{"formula": "CaCo2GeN", "sg": "Cmcm", "xc": "DFT (r2SCAN)", "Ca 3d partial density of states at the Fermi level per eV per Ca atom": 0.13, "Co 3d partial density of states at the Fermi level per eV per Co atom": 0.54, "Ge 4s partial density of states at the Fermi level per eV per Ge atom": 0.025, "Ge 4p partial density of states at the Fermi level per eV per Ge atom": 0.11, "N 2p partial density of states at the Fermi level per eV per N atom": 0.18}
{"formula": "Sr2PdSi3", "sg": "Fmmm, #69", "xc": "DFT (r2SCAN)", "Sr 4d partial density of states at the Fermi level per eV per Sr atom": 0.30, "Pd 4d partial density of states at the Fermi level per eV per Pd atom": 0.22, "Si 3p partial density of states at the Fermi level per eV per Si atom": 0.36}
{"formula": "TiPd3Au4", "sg": "Immm", "xc": "DFT (r2SCAN)", "Ti 3d partial density of states at the Fermi level per eV per Ti atom": 0.89, "Pd 4d partial density of states at the Fermi level per eV per Pd atom": 0.19, "Au 5d partial density of states at the Fermi level per eV per Au atom": 0.089}
{"formula": "ZnTi4N2S", "sg": "P-6m2", "xc": "DFT (r2SCAN)", "Zn 3d partial density of states at the Fermi level per eV per Zn atom": 0.014, "Ti 3d partial density of states at the Fermi level per eV per Ti atom": 0.88, "N 2p partial density of states at the Fermi level per eV per N atom": 0.035, "S 3p partial density of states at the Fermi level per eV per S atom": 0.071}
{"formula": "ZrVPt6", "sg": "P4/mmm, #123", "xc": "DFT (r2SCAN)", "Zr 4d partial density of states at the Fermi level per eV per Zr atom": 0.13, "V 3d partial density of states at the Fermi level per eV per V atom": 0.90, "Pt 5d partial density of states at the Fermi level per eV per Pt atom": 0.41}
{"formula": "Mg5Zn2", "sg": "C2/c, #15", "xc": "DFT (r2SCAN)", "Zn 3d partial density of states at the Fermi level per eV per Zn atom": 0.004}
{"formula": "La8RuRh2Pt", "sg": "P2/m", "xc": "DFT (r2SCAN)", "La 5d partial density of states at the Fermi level per eV per La atom": 0.94, "La 4f partial density of states at the Fermi level per eV per La atom": 0.091, "Ru 4d partial density of states at the Fermi level per eV per Ru atom": 0.16, "Rh 4d partial density of states at the Fermi level per eV per Rh atom": 0.14, "Pt 5d partial density of states at the Fermi level per eV per Pt atom": 0.076}
{"formula": "Pd2Bi", "sg": "Cmc2_1, #36", "xc": "DFT (r2SCAN)", "Pd 4d partial density of states at the Fermi level per eV per Pd atom": 0.17, "Bi 6s partial density of states at the Fermi level per eV per Bi atom": 0.053, "Bi 6p partial density of states at the Fermi level per eV per Bi atom": 0.32}
{"formula": "La6Sb2AsTe3", "sg": "C2/m, #12", "xc": "r²SCAN+rVV10", "Te 5s partial density of states at the Fermi level per eV per Te atom": 0.002, "Te 5p partial density of states at the Fermi level per eV per Te atom": 0.067}
{"formula": "Ti4Ni3Pd2", "sg": "C2/m, #12", "xc": "DFT (r2SCAN)", "Ti 3d partial density of states at the Fermi level per eV per Ti atom": 1.05, "Ni 3d partial density of states at the Fermi level per eV per Ni atom": 0.45, "Pd 4d partial density of states at the Fermi level per eV per Pd atom": 0.21}
{"formula": "Y4SbPTe2", "sg": "P2/m, #10", "xc": "r²SCAN+rVV10", "Y 4d partial density of states at the Fermi level per eV per Y atom": 0.67, "Sb 5s partial density of states at the Fermi level per eV per Sb atom": 0.004, "Sb 5p partial density of states at the Fermi level per eV per Sb atom": 0.088, "P 3p partial density of states at the Fermi level per eV per P atom": 0.058, "Te 5s partial density of states at the Fermi level per eV per Te atom": 0.004, "Te 5p partial density of states at the Fermi level per eV per Te atom": 0.089}
{"formula": "CaLaRhGa", "sg": "Amm2, #38", "xc": "DFT (r2SCAN)", "Ca 3d partial density of states at the Fermi level per eV per Ca atom": 0.39, "La 5d partial density of states at the Fermi level per eV per La atom": 0.82, "La 4f partial density of states at the Fermi level per eV per La atom": 0.078, "Rh 4d partial density of states at the Fermi level per eV per Rh atom": 0.29, "Ga 4s partial density of states at the Fermi level per eV per Ga atom": 0.025, "Ga 4p partial density of states at the Fermi level per eV per Ga atom": 0.63}
{"formula": "Zr4Ti2C3S3", "sg": "C2/c, #15", "xc": "DFT (r2SCAN)", "Zr 4d partial density of states at the Fermi level per eV per Zr atom": 0.30, "Ti 3d partial density of states at the Fermi level per eV per Ti atom": 0.49, "C 2p partial density of states at the Fermi level per eV per C atom": 0.025, "S 3p partial density of states at the Fermi level per eV per S atom": 0.028}
{"formula": "ScMn3Ge2", "sg": "P6_3/mmc, #194", "xc": "DFT (r2SCAN)", "Sc 3d partial density of states at the Fermi level per eV per Sc atom": 0.70, "Mn 3d partial density of states at the Fermi level per eV per Mn atom": 0.66, "Ge 4s partial density of states at the Fermi level per eV per Ge atom": 0.010, "Ge 4p partial density of states at the Fermi level per eV per Ge atom": 0.18}
{"formula": "YCo5P2", "sg": "Immm, #71", "xc": "DFT (r2SCAN)", "Y 4d partial density of states at the Fermi level per eV per Y atom": 0.34, "Co 3d partial density of states at the Fermi level per eV per Co atom": 0.65, "P 3p partial density of states at the Fermi level per eV per P atom": 0.14}
{"formula": "SrCa2Ge6", "sg": "P6/mmm, #191", "xc": "DFT (r2SCAN)", "Sr 4d partial density of states at the Fermi level per eV per Sr atom": 0.30, "Ca 3d partial density of states at the Fermi level per eV per Ca atom": 0.25, "Ge 4s partial density of states at the Fermi level per eV per Ge atom": 0.12, "Ge 4p partial density of states at the Fermi level per eV per Ge atom": 0.32}